Simulation summary

formula; space group; case; theory; result
tetragonal Al5PtCo4; No. 123; -; DFT (PBEsol); lowest optical phonon frequency at Γ (imaginary shown as negative) 62.70 1/cm
tetragonal In2TaTi3; No. 123; -; r2SCAN meta-GGA; lowest optical phonon frequency at Γ (imaginary shown as negative) 94.82 1/cm
tetragonal Pd8Mn; No. 139; -; r2SCAN meta-GGA; lowest optical phonon frequency at Γ (imaginary shown as negative) 119.3 1/cm
Heusler InPd2Sc; No. 225; using the TiPd2In cell parameters; HSE06 hybrid DFT; lowest optical phonon frequency at Γ (imaginary shown as negative) 114.9 1/cm
rhombohedral Al2AsBi; No. 160; -; r2SCAN meta-GGA; "lowest optical phonon frequency at Γ (imaginary shown as negative) 32.52 1/cm; isotropic average of the lattice thermal conductivity tensor at 300 K 15.70 W m-1 K-1; in-plane (⊥ c) lattice thermal conductivity at 300 K 19.42 W m-1 K-1; average lattice thermal conductivity of the isotopically pure crystal at 300 K 15.70 W m-1 K-1"
rhombohedral PbIn2CdCl6; No. 146; -; DFT (PBEsol); "lowest optical phonon frequency at Γ (imaginary shown as negative) 41.87 1/cm; ε∞ (isotropic average) 4.394; long-wavelength refractive index n∞ averaged over polarisation directions 2.096; birefringence Δn (ne − no) -0.041"
rhombohedral Cu3Si2; No. 166; -; DFT (PBEsol); lowest optical phonon frequency at Γ (imaginary shown as negative) 89.04 1/cm
orthorhombic ordered CdS0.25Se0.75; No. 31; at 4.5 gigapascals; Stillinger-Weber (force field); lowest optical phonon frequency at Γ (imaginary shown as negative) 78.78 1/cm
Co2Al3; P-3m1; -; MACE-MPA-0 (machine-learned potential); lowest optical phonon frequency at Γ (imaginary shown as negative) 176.8 1/cm
SnS2; R-3m; -1.6% biaxial strain in the (0001) plane; r2SCAN+D3(BJ); lowest optical phonon frequency at Γ (imaginary shown as negative) 22.33 1/cm
tetragonal Al2Ru3W; No. 123; -1% (100) biaxial strain; PET-OMat-S (machine-learned potential); lowest optical phonon frequency at Γ (imaginary shown as negative) 103.5 1/cm
tetragonal AgY2Mg; No. 99; -; PET-OMat-S (machine-learned potential); lowest optical phonon frequency at Γ (imaginary shown as negative) 90.21 1/cm
hexagonal Pt5W; No. 189; at 1.5 gigapascals; HSE06 hybrid DFT; lowest optical phonon frequency at Γ (imaginary shown as negative) 71.55 1/cm
rhombohedral BiAuTe2; No. 166; -; r2SCAN meta-GGA; lowest optical phonon frequency at Γ (imaginary shown as negative) 50.20 1/cm
tetragonal PbCuSr; No. 109; -; DFT (PBEsol); lowest optical phonon frequency at Γ (imaginary shown as negative) 47.14 1/cm
BeMg3SeTeS2; Cm; +1.6% uniaxial strain along [010]; DFT (PBEsol); "lowest optical phonon frequency at Γ (imaginary shown as negative) 58.09 1/cm; ε∞ (isotropic average) 5.111; long-wavelength refractive index n∞ averaged over polarisation directions 2.261"